DFT results

formula	symmetry	case	theory	remark	result
alpha-quartz SiO2	P3221	P on Si's site next to a vacancy of O, in its lowest form at each charge	DFT-r2SCAN	depends on the cell's size; not checked against measurements	lowest principal value of the elastic dipole (positive if it expands the crystal) (charge -1, Fermi level at the valence band top) -12.0 eV; middle principal value of the elastic dipole (positive if it expands the crystal) (charge -1, Fermi level at the valence band top) 2.6 eV; highest principal value of the elastic dipole (positive if it expands the crystal) (charge -1, Fermi level at the valence band top) 7.0 eV
4H-silicon carbide	P63mc	zirconium interstitial, most stable configuration on the diffusion path	DFT-r2SCAN	the supercell may bias an open shell's anisotropy; not checked against measurements	lowest principal value of the elastic dipole (positive if it expands the crystal) (charge 0) 26.1 eV; middle principal value of the elastic dipole (positive if it expands the crystal) (charge 0) 29.1 eV; highest principal value of the elastic dipole (positive if it expands the crystal) (charge 0) 43.3 eV
diamond cubic silicon	-	oxygen interstitial adjacent to the fluorine interstitial, minimum-energy configuration at every charge state	DFT-HSE06	-	lowest principal value of the elastic dipole (positive if it expands the crystal) (charge +1, Fermi level at the valence band top) 6.5 eV; middle principal value of the elastic dipole (positive if it expands the crystal) (charge +1, Fermi level at the valence band top) 13.5 eV; highest principal value of the elastic dipole (positive if it expands the crystal) (charge +1, Fermi level at the valence band top) 19.7 eV
baddeleyite-type hafnium oxide	-	silver incorporated on the hafnium sublattice, minimum-energy configuration at every charge state	DFT-HSE06	the supercell may bias an open shell's anisotropy; not checked against measurements	lowest principal value of the elastic dipole (positive if it expands the crystal) (charge -2, Fermi level at the valence band top) 3.6 eV; middle principal value of the elastic dipole (positive if it expands the crystal) (charge -2, Fermi level at the valence band top) 10.7 eV; highest principal value of the elastic dipole (positive if it expands the crystal) (charge -2, Fermi level at the valence band top) 16.7 eV
monoclinic zirconia	-	oxygen monovacancy adjacent to silicon incorporated on the zirconium sublattice, minimum-energy configuration at every charge state	DD-r2SCAN	the supercell may bias an open shell's anisotropy; not checked against measurements	lowest principal value of the elastic dipole (positive if it expands the crystal) (charge -1, Fermi level at the valence band top) -2.0 eV; middle principal value of the elastic dipole (positive if it expands the crystal) (charge -1, Fermi level at the valence band top) 3.8 eV; highest principal value of the elastic dipole (positive if it expands the crystal) (charge -1, Fermi level at the valence band top) 9.3 eV
wurtzite GaN	P63mc	Ta on Ga's site, in its lowest form at each charge	DD-r2SCAN	not checked against measurements	lowest principal value of the elastic dipole (positive if it expands the crystal) (charge +2, Fermi level at the valence band top) 2.6 eV; middle principal value of the elastic dipole (positive if it expands the crystal) (charge +2, Fermi level at the valence band top) 11.7 eV; highest principal value of the elastic dipole (positive if it expands the crystal) (charge +2, Fermi level at the valence band top) 11.7 eV
β-gallium oxide	C2/m	germanium incorporated on the gallium sublattice, minimum-energy configuration at every charge state	DFT-HSE06	not checked against measurements	lowest principal value of the elastic dipole (positive if it expands the crystal) (charge +1, Fermi level at the valence band top) -1.9 eV; middle principal value of the elastic dipole (positive if it expands the crystal) (charge +1, Fermi level at the valence band top) -0.9 eV; highest principal value of the elastic dipole (positive if it expands the crystal) (charge +1, Fermi level at the valence band top) -0.2 eV
wurtzite aluminum nitride	-	titanium incorporated on the aluminum sublattice, minimum-energy configuration at every charge state	DD-r2SCAN	not checked against measurements	lowest principal value of the elastic dipole (positive if it expands the crystal) (charge +1, Fermi level at the valence band top) 1.5 eV; middle principal value of the elastic dipole (positive if it expands the crystal) (charge +1, Fermi level at the valence band top) 1.5 eV; highest principal value of the elastic dipole (positive if it expands the crystal) (charge +1, Fermi level at the valence band top) 7.6 eV
C	Fd-3m	Cl on C's site, in its lowest form at each charge	DD-r2SCAN	-	lowest principal value of the elastic dipole (positive if it expands the crystal) (charge -1, Fermi level at the valence band top) 22.2 eV; middle principal value of the elastic dipole (positive if it expands the crystal) (charge -1, Fermi level at the valence band top) 23.7 eV; highest principal value of the elastic dipole (positive if it expands the crystal) (charge -1, Fermi level at the valence band top) 63.6 eV
InGaZnO4	P2/m	vacancy of Zn next to a vacancy of Zn, with its cations ordered, in its lowest form at each charge	DFT-HSE06	the pair may not be bound; the supercell may bias an open shell's anisotropy; not checked against measurements	lowest principal value of the elastic dipole (positive if it expands the crystal) (charge -3, Fermi level at the valence band top) -7.1 eV; middle principal value of the elastic dipole (positive if it expands the crystal) (charge -3, Fermi level at the valence band top) 4.5 eV; highest principal value of the elastic dipole (positive if it expands the crystal) (charge -3, Fermi level at the valence band top) 7.7 eV
HfZrO4 (HZO)	Pc	cobalt incorporated on the hafnium sublattice, chemically ordered alloy, most stable configuration at every charge state	DFT-HSE06	the supercell may bias an open shell's anisotropy; not checked against measurements	lowest principal value of the elastic dipole (positive if it expands the crystal) (charge -1, Fermi level at the valence band top) -4.3 eV; middle principal value of the elastic dipole (positive if it expands the crystal) (charge -1, Fermi level at the valence band top) -2.5 eV; highest principal value of the elastic dipole (positive if it expands the crystal) (charge -1, Fermi level at the valence band top) 3.5 eV
beta-silicon nitride	-	phosphorus incorporated on the silicon sublattice adjacent to phosphorus incorporated on the silicon sublattice, minimum-energy configuration at every charge state	DD-r2SCAN	not checked against measurements	lowest principal value of the elastic dipole (positive if it expands the crystal) (charge 0) -12.9 eV; middle principal value of the elastic dipole (positive if it expands the crystal) (charge 0) -1.2 eV; highest principal value of the elastic dipole (positive if it expands the crystal) (charge 0) 5.2 eV
alpha-Al2O3	R-3c	Nb on Al's site, in its lowest form at each charge	DFT-r2SCAN	not checked against measurements	lowest principal value of the elastic dipole (positive if it expands the crystal) (charge +2, Fermi level at the valence band top) 10.4 eV; middle principal value of the elastic dipole (positive if it expands the crystal) (charge +2, Fermi level at the valence band top) 10.4 eV; highest principal value of the elastic dipole (positive if it expands the crystal) (charge +2, Fermi level at the valence band top) 25.4 eV